{"formula": "monoclinic Mg3SeS2", "sg": "No. 15", "xc": "DFT (r2SCAN)", "mean atomic volume [Å3/atom]": 18.5}